Computed values

gaseous WOF4(AsH3), name: (arsine)tetrafluorooxotungsten / binary-encounter-Bethe (BEB) theory on Hartree-Fock orbitals with an ωB97M-V threshold (remark: not checked against measurements; Hartree-Fock's electronic state may differ from DFT's) / electron-impact ionization rate coefficient (Maxwellian electrons, kT = 2 eV): 8e-17 m³/s / electron-impact ionization rate coefficient (Maxwellian electrons, kT = 3 eV): 9.1e-16 m³/s / electron-impact ionization rate coefficient (Maxwellian electrons, kT = 5 eV): 8.3e-15 m³/s / electron-impact ionization rate coefficient (Maxwellian electrons, kT = 10 eV): 5.8e-14 m³/s
gaseous GeMe3(OCH2CF3), name: trimethyl(2,2,2-trifluoroethoxy)germane / binary-encounter-Bethe (BEB) theory on Hartree-Fock orbitals with an ωB97M-V threshold (remark: not checked against measurements) / electron-impact ionization rate coefficient (Maxwellian electrons, kT = 2 eV): 2.2e-16 m³/s / electron-impact ionization rate coefficient (Maxwellian electrons, kT = 3 eV): 2.1e-15 m³/s / electron-impact ionization rate coefficient (Maxwellian electrons, kT = 5 eV): 1.7e-14 m³/s / electron-impact ionization rate coefficient (Maxwellian electrons, kT = 10 eV): 1e-13 m³/s
gaseous TiI, name: titanium monoiodide / binary-encounter-Bethe (BEB) theory on Hartree-Fock orbitals with an ωB97M-V threshold (remark: not checked against measurements; Hartree-Fock's electronic state may differ from DFT's) / electron-impact ionization rate coefficient (Maxwellian electrons, kT = 2 eV): 1.4e-15 m³/s / electron-impact ionization rate coefficient (Maxwellian electrons, kT = 3 eV): 7.2e-15 m³/s / electron-impact ionization rate coefficient (Maxwellian electrons, kT = 5 eV): 3.1e-14 m³/s / electron-impact ionization rate coefficient (Maxwellian electrons, kT = 10 eV): 1.1e-13 m³/s
gaseous Et2O, name: diethyl ether / binary-encounter-Bethe (BEB) theory on Hartree-Fock orbitals with an ωB97M-V threshold (remark: not checked against measurements) / electron-impact ionization rate coefficient (Maxwellian electrons, kT = 2 eV): 1.8e-16 m³/s / electron-impact ionization rate coefficient (Maxwellian electrons, kT = 3 eV): 1.6e-15 m³/s / electron-impact ionization rate coefficient (Maxwellian electrons, kT = 5 eV): 1.2e-14 m³/s / electron-impact ionization rate coefficient (Maxwellian electrons, kT = 10 eV): 7.4e-14 m³/s
gaseous WCl6, name: tungsten hexachloride / binary-encounter-Bethe (BEB) theory on Hartree-Fock orbitals with an ωB97M-V threshold (remark: not checked against measurements; Hartree-Fock's electronic state may differ from DFT's) / electron-impact ionization rate coefficient (Maxwellian electrons, kT = 2 eV): 3e-16 m³/s / electron-impact ionization rate coefficient (Maxwellian electrons, kT = 3 eV): 3.2e-15 m³/s / electron-impact ionization rate coefficient (Maxwellian electrons, kT = 5 eV): 2.5e-14 m³/s / electron-impact ionization rate coefficient (Maxwellian electrons, kT = 10 eV): 1.4e-13 m³/s
gaseous Sn(O2CH), name: (formato)tin / binary-encounter-Bethe (BEB) theory on Hartree-Fock orbitals with an ωB97M-V threshold (remark: not checked against measurements) / electron-impact ionization rate coefficient (Maxwellian electrons, kT = 2 eV): 9.2e-16 m³/s / electron-impact ionization rate coefficient (Maxwellian electrons, kT = 3 eV): 4.3e-15 m³/s / electron-impact ionization rate coefficient (Maxwellian electrons, kT = 5 eV): 1.8e-14 m³/s / electron-impact ionization rate coefficient (Maxwellian electrons, kT = 10 eV): 7e-14 m³/s
gaseous Ge(OH)(OtBu), name: (tert-butoxo)(hydroxo)germanium / binary-encounter-Bethe (BEB) theory on Hartree-Fock orbitals with an ωB97M-V threshold (remark: not checked against measurements) / electron-impact ionization rate coefficient (Maxwellian electrons, kT = 2 eV): 2.8e-16 m³/s / electron-impact ionization rate coefficient (Maxwellian electrons, kT = 3 eV): 2.4e-15 m³/s / electron-impact ionization rate coefficient (Maxwellian electrons, kT = 5 eV): 1.8e-14 m³/s / electron-impact ionization rate coefficient (Maxwellian electrons, kT = 10 eV): 1e-13 m³/s
gaseous Zr(OiPr)3, name: triisopropoxozirconium / binary-encounter-Bethe (BEB) theory on Hartree-Fock orbitals with an ωB97M-V threshold (remark: not checked against measurements; Hartree-Fock's electronic state may differ from DFT's) / electron-impact ionization rate coefficient (Maxwellian electrons, kT = 2 eV): 1.5e-15 m³/s / electron-impact ionization rate coefficient (Maxwellian electrons, kT = 3 eV): 7.6e-15 m³/s / electron-impact ionization rate coefficient (Maxwellian electrons, kT = 5 eV): 4.1e-14 m³/s / electron-impact ionization rate coefficient (Maxwellian electrons, kT = 10 eV): 2.1e-13 m³/s
gaseous PtOF, name: fluorooxoplatinum / binary-encounter-Bethe (BEB) theory on Hartree-Fock orbitals with an ωB97M-V threshold (remark: not checked against measurements; its ionization threshold is unsure; Hartree-Fock's electronic state may differ from DFT's; a ground state's spin is unsure) / electron-impact ionization rate coefficient (Maxwellian electrons, kT = 2 eV): 6.6e-17 m³/s / electron-impact ionization rate coefficient (Maxwellian electrons, kT = 3 eV): 7.4e-16 m³/s / electron-impact ionization rate coefficient (Maxwellian electrons, kT = 5 eV): 6.2e-15 m³/s / electron-impact ionization rate coefficient (Maxwellian electrons, kT = 10 eV): 3.9e-14 m³/s
gaseous SbCl2(OEt), name: dichloro(ethoxo)antimony / binary-encounter-Bethe (BEB) theory on Hartree-Fock orbitals with an ωB97M-V threshold (remark: not checked against measurements) / electron-impact ionization rate coefficient (Maxwellian electrons, kT = 2 eV): 2.5e-16 m³/s / electron-impact ionization rate coefficient (Maxwellian electrons, kT = 3 eV): 2.5e-15 m³/s / electron-impact ionization rate coefficient (Maxwellian electrons, kT = 5 eV): 1.9e-14 m³/s / electron-impact ionization rate coefficient (Maxwellian electrons, kT = 10 eV): 1.1e-13 m³/s
gaseous HfCl2(OMe), name: dichloro(methoxo)hafnium / binary-encounter-Bethe (BEB) theory on Hartree-Fock orbitals with an ωB97M-V threshold (remark: not checked against measurements; Hartree-Fock's electronic state may differ from DFT's) / electron-impact ionization rate coefficient (Maxwellian electrons, kT = 2 eV): 5.4e-16 m³/s / electron-impact ionization rate coefficient (Maxwellian electrons, kT = 3 eV): 3.5e-15 m³/s / electron-impact ionization rate coefficient (Maxwellian electrons, kT = 5 eV): 2e-14 m³/s / electron-impact ionization rate coefficient (Maxwellian electrons, kT = 10 eV): 1e-13 m³/s
gaseous BiF3, name: bismuth trifluoride / binary-encounter-Bethe (BEB) theory on Hartree-Fock orbitals with an ωB97M-V threshold (remark: not checked against measurements) / electron-impact ionization rate coefficient (Maxwellian electrons, kT = 2 eV): 2.3e-17 m³/s / electron-impact ionization rate coefficient (Maxwellian electrons, kT = 3 eV): 3.3e-16 m³/s / electron-impact ionization rate coefficient (Maxwellian electrons, kT = 5 eV): 3.5e-15 m³/s / electron-impact ionization rate coefficient (Maxwellian electrons, kT = 10 eV): 2.7e-14 m³/s
gaseous AlCl(NH2)2, name: diamidochloroaluminium / binary-encounter-Bethe (BEB) theory on Hartree-Fock orbitals with an ωB97M-V threshold (remark: not checked against measurements) / electron-impact ionization rate coefficient (Maxwellian electrons, kT = 2 eV): 2.4e-16 m³/s / electron-impact ionization rate coefficient (Maxwellian electrons, kT = 3 eV): 2.1e-15 m³/s / electron-impact ionization rate coefficient (Maxwellian electrons, kT = 5 eV): 1.4e-14 m³/s / electron-impact ionization rate coefficient (Maxwellian electrons, kT = 10 eV): 7.5e-14 m³/s
gaseous PCl2(NHtBu), name: (tert-butylamino)dichlorophosphine / binary-encounter-Bethe (BEB) theory on Hartree-Fock orbitals with an ωB97M-V threshold (remark: not checked against measurements) / electron-impact ionization rate coefficient (Maxwellian electrons, kT = 2 eV): 3.9e-16 m³/s / electron-impact ionization rate coefficient (Maxwellian electrons, kT = 3 eV): 3.5e-15 m³/s / electron-impact ionization rate coefficient (Maxwellian electrons, kT = 5 eV): 2.5e-14 m³/s / electron-impact ionization rate coefficient (Maxwellian electrons, kT = 10 eV): 1.4e-13 m³/s
gaseous Mo(C6H6)(CO)3, name: (benzene)tricarbonylmolybdenum / binary-encounter-Bethe (BEB) theory on Hartree-Fock orbitals with an ωB97M-V threshold (remark: not checked against measurements; Hartree-Fock's electronic state may differ from DFT's) / electron-impact ionization rate coefficient (Maxwellian electrons, kT = 2 eV): 1.6e-15 m³/s / electron-impact ionization rate coefficient (Maxwellian electrons, kT = 3 eV): 8.4e-15 m³/s / electron-impact ionization rate coefficient (Maxwellian electrons, kT = 5 eV): 4e-14 m³/s / electron-impact ionization rate coefficient (Maxwellian electrons, kT = 10 eV): 1.8e-13 m³/s
gaseous Al(CH2SiMe3)Cl2, name: dichloro(trimethylsilylmethyl)aluminium / binary-encounter-Bethe (BEB) theory on Hartree-Fock orbitals with an ωB97M-V threshold (remark: not checked against measurements) / electron-impact ionization rate coefficient (Maxwellian electrons, kT = 2 eV): 3.5e-16 m³/s / electron-impact ionization rate coefficient (Maxwellian electrons, kT = 3 eV): 3.5e-15 m³/s / electron-impact ionization rate coefficient (Maxwellian electrons, kT = 5 eV): 2.7e-14 m³/s / electron-impact ionization rate coefficient (Maxwellian electrons, kT = 10 eV): 1.5e-13 m³/s
gaseous GeH2(NHMe2), name: (dimethylamine)dihydridogermanium / binary-encounter-Bethe (BEB) theory on Hartree-Fock orbitals with an ωB97M-V threshold (remark: not checked against measurements) / electron-impact ionization rate coefficient (Maxwellian electrons, kT = 2 eV): 1e-15 m³/s / electron-impact ionization rate coefficient (Maxwellian electrons, kT = 3 eV): 5.5e-15 m³/s / electron-impact ionization rate coefficient (Maxwellian electrons, kT = 5 eV): 2.6e-14 m³/s / electron-impact ionization rate coefficient (Maxwellian electrons, kT = 10 eV): 1.1e-13 m³/s
gaseous GeH2Me2, name: dimethylgermane / binary-encounter-Bethe (BEB) theory on Hartree-Fock orbitals with an ωB97M-V threshold (remark: not checked against measurements) / electron-impact ionization rate coefficient (Maxwellian electrons, kT = 2 eV): 1.9e-16 m³/s / electron-impact ionization rate coefficient (Maxwellian electrons, kT = 3 eV): 1.8e-15 m³/s / electron-impact ionization rate coefficient (Maxwellian electrons, kT = 5 eV): 1.3e-14 m³/s / electron-impact ionization rate coefficient (Maxwellian electrons, kT = 10 eV): 7e-14 m³/s
gaseous Ti(SH)4, name: tetrakis(sulfanyl)titanium / binary-encounter-Bethe (BEB) theory on Hartree-Fock orbitals with an ωB97M-V threshold (remark: not checked against measurements; Hartree-Fock's electronic state may differ from DFT's) / electron-impact ionization rate coefficient (Maxwellian electrons, kT = 2 eV): 5.9e-16 m³/s / electron-impact ionization rate coefficient (Maxwellian electrons, kT = 3 eV): 4.8e-15 m³/s / electron-impact ionization rate coefficient (Maxwellian electrons, kT = 5 eV): 3e-14 m³/s / electron-impact ionization rate coefficient (Maxwellian electrons, kT = 10 eV): 1.5e-13 m³/s
gaseous TiF3, name: titanium trifluoride / binary-encounter-Bethe (BEB) theory on Hartree-Fock orbitals with an ωB97M-V threshold (remark: not checked against measurements; Hartree-Fock's electronic state may differ from DFT's) / electron-impact ionization rate coefficient (Maxwellian electrons, kT = 2 eV): 3.4e-17 m³/s / electron-impact ionization rate coefficient (Maxwellian electrons, kT = 3 eV): 3.3e-16 m³/s / electron-impact ionization rate coefficient (Maxwellian electrons, kT = 5 eV): 3e-15 m³/s / electron-impact ionization rate coefficient (Maxwellian electrons, kT = 10 eV): 2.3e-14 m³/s
gaseous CF3CO, name: trifluoroacetyl radical / binary-encounter-Bethe (BEB) theory on Hartree-Fock orbitals with an ωB97M-V threshold (remark: not checked against measurements) / electron-impact ionization rate coefficient (Maxwellian electrons, kT = 2 eV): 4.3e-17 m³/s / electron-impact ionization rate coefficient (Maxwellian electrons, kT = 3 eV): 3.8e-16 m³/s / electron-impact ionization rate coefficient (Maxwellian electrons, kT = 5 eV): 3.3e-15 m³/s / electron-impact ionization rate coefficient (Maxwellian electrons, kT = 10 eV): 2.5e-14 m³/s
gaseous Rh(acac), name: (acetylacetonato)rhodium / binary-encounter-Bethe (BEB) theory on Hartree-Fock orbitals with an ωB97M-V threshold (remark: not checked against measurements; Hartree-Fock's electronic state may differ from DFT's; a ground state's spin is unsure; spin-contaminated) / electron-impact ionization rate coefficient (Maxwellian electrons, kT = 2 eV): 1e-15 m³/s / electron-impact ionization rate coefficient (Maxwellian electrons, kT = 3 eV): 6e-15 m³/s / electron-impact ionization rate coefficient (Maxwellian electrons, kT = 5 eV): 3.1e-14 m³/s / electron-impact ionization rate coefficient (Maxwellian electrons, kT = 10 eV): 1.4e-13 m³/s
gaseous InMe2(SiH3), name: dimethyl(silyl)indium / binary-encounter-Bethe (BEB) theory on Hartree-Fock orbitals with an ωB97M-V threshold (remark: not checked against measurements) / electron-impact ionization rate coefficient (Maxwellian electrons, kT = 2 eV): 5.2e-16 m³/s / electron-impact ionization rate coefficient (Maxwellian electrons, kT = 3 eV): 3.8e-15 m³/s / electron-impact ionization rate coefficient (Maxwellian electrons, kT = 5 eV): 2.3e-14 m³/s / electron-impact ionization rate coefficient (Maxwellian electrons, kT = 10 eV): 1.1e-13 m³/s
gaseous SnOF2, name: difluorooxotin / binary-encounter-Bethe (BEB) theory on Hartree-Fock orbitals with an ωB97M-V threshold (remark: not checked against measurements) / electron-impact ionization rate coefficient (Maxwellian electrons, kT = 2 eV): 6.1e-17 m³/s / electron-impact ionization rate coefficient (Maxwellian electrons, kT = 3 eV): 6.3e-16 m³/s / electron-impact ionization rate coefficient (Maxwellian electrons, kT = 5 eV): 5.1e-15 m³/s / electron-impact ionization rate coefficient (Maxwellian electrons, kT = 10 eV): 3.3e-14 m³/s